Computed values

pair of neutral Cd and Hg atoms in vacuum, unrestricted formalism, lowest electronic state obtained by scalar-relativistic r²SCAN => expectation value of the S² operator with the atoms 2.6 Å apart 0.00, expectation value of the S² operator with the atoms 2.8 Å apart 0.00, expectation value of the S² operator with the atoms 3 Å apart 0.00
pair of neutral Kr and Zr atoms in vacuum, unrestricted formalism, lowest electronic state obtained by scalar-relativistic r²SCAN => expectation value of the S² operator with the atoms 0.3 Å apart 2.00, expectation value of the S² operator with the atoms 0.35 Å apart 0.00, expectation value of the S² operator with the atoms 0.4 Å apart 0.00, expectation value of the S² operator with the atoms 0.45 Å apart 0.00, expectation value of the S² operator with the atoms 0.5 Å apart 2.00, expectation value of the S² operator with the atoms 0.6 Å apart 0.00
pair of neutral V and Se atoms in vacuum, unrestricted formalism, lowest electronic state obtained by scalar-relativistic r²SCAN => expectation value of the S² operator with the atoms 1.2 Å apart 8.76, expectation value of the S² operator with the atoms 1.3 Å apart 3.78, expectation value of the S² operator with the atoms 1.4 Å apart 3.78, expectation value of the S² operator with the atoms 1.5 Å apart 3.78, expectation value of the S² operator with the atoms 1.6 Å apart 3.79, expectation value of the S² operator with the atoms 1.8 Å apart 3.83
pair of neutral O and Rb atoms in vacuum, unrestricted formalism, lowest electronic state obtained by scalar-relativistic r²SCAN => expectation value of the S² operator with the atoms 0.15 Å apart 3.75, expectation value of the S² operator with the atoms 0.2 Å apart 3.75, expectation value of the S² operator with the atoms 0.25 Å apart 0.76, expectation value of the S² operator with the atoms 0.3 Å apart 0.76, expectation value of the S² operator with the atoms 0.35 Å apart 0.76, expectation value of the S² operator with the atoms 0.4 Å apart 0.75
pair of neutral As and Cs atoms in vacuum, unrestricted formalism, lowest electronic state obtained by scalar-relativistic r²SCAN => expectation value of the S² operator with the atoms 0.7 Å apart 6.01, expectation value of the S² operator with the atoms 0.8 Å apart 0.00, expectation value of the S² operator with the atoms 0.9 Å apart 0.00, expectation value of the S² operator with the atoms 1 Å apart 0.00, expectation value of the S² operator with the atoms 1.1 Å apart 0.00, expectation value of the S² operator with the atoms 1.2 Å apart 0.00
pair of neutral Li and Ge atoms in vacuum, unrestricted formalism, lowest electronic state obtained by scalar-relativistic r²SCAN => expectation value of the S² operator with the atoms 0.7 Å apart 0.76, expectation value of the S² operator with the atoms 0.8 Å apart 0.76, expectation value of the S² operator with the atoms 0.9 Å apart 0.76, expectation value of the S² operator with the atoms 1 Å apart 0.76, expectation value of the S² operator with the atoms 1.1 Å apart 0.76, expectation value of the S² operator with the atoms 1.2 Å apart 0.76
pair of neutral K and Ta atoms in vacuum, unrestricted formalism, lowest electronic state obtained by scalar-relativistic r²SCAN => expectation value of the S² operator with the atoms 1.3 Å apart 6.02, expectation value of the S² operator with the atoms 1.4 Å apart 6.02, expectation value of the S² operator with the atoms 1.5 Å apart 6.03, expectation value of the S² operator with the atoms 1.6 Å apart 6.03, expectation value of the S² operator with the atoms 1.8 Å apart 6.04, expectation value of the S² operator with the atoms 2 Å apart 6.08
pair of neutral Ca and Te atoms in vacuum, unrestricted formalism, lowest electronic state obtained by scalar-relativistic r²SCAN => expectation value of the S² operator with the atoms 2 Å apart 0.00, expectation value of the S² operator with the atoms 2.2 Å apart 0.00, expectation value of the S² operator with the atoms 2.4 Å apart 0.00
pair of neutral I and Ba atoms in vacuum, unrestricted formalism, lowest electronic state obtained by scalar-relativistic r²SCAN => expectation value of the S² operator with the atoms 0.35 Å apart 3.76, expectation value of the S² operator with the atoms 0.4 Å apart 0.75, expectation value of the S² operator with the atoms 0.45 Å apart 0.75, expectation value of the S² operator with the atoms 0.5 Å apart 0.75, expectation value of the S² operator with the atoms 0.6 Å apart 3.76, expectation value of the S² operator with the atoms 0.7 Å apart 0.75
an isolated pair of neutral Zn and Nb atoms, lowest electronic state found, spin-unrestricted by scalar-relativistic r²SCAN => expectation value of the S² operator with the atoms 0.3 Å apart 3.75, expectation value of the S² operator with the atoms 0.35 Å apart 3.75, expectation value of the S² operator with the atoms 0.4 Å apart 3.75, expectation value of the S² operator with the atoms 0.45 Å apart 0.76, expectation value of the S² operator with the atoms 0.5 Å apart 0.76, expectation value of the S² operator with the atoms 0.6 Å apart 3.77
an isolated pair of neutral Ag and Au atoms, lowest electronic state found, spin-unrestricted by scalar-relativistic r²SCAN => expectation value of the S² operator with the atoms 0.4 Å apart 2.01, expectation value of the S² operator with the atoms 0.45 Å apart 2.04, expectation value of the S² operator with the atoms 0.5 Å apart 2.01, expectation value of the S² operator with the atoms 0.6 Å apart 0.00, expectation value of the S² operator with the atoms 0.7 Å apart 0.00, expectation value of the S² operator with the atoms 0.8 Å apart 0.00
pair of neutral Se and Hg atoms in vacuum, unrestricted formalism, lowest electronic state obtained by scalar-relativistic r²SCAN => expectation value of the S² operator with the atoms 2.4 Å apart 2.01